Simulation summary

When InGaO₃ II (+1.5% uniaxial strain along [0001]) is calculated with GGA-PBEsol (remark: doubtful), the hole mass (harmonic mean over directions) is 1.676 m_e.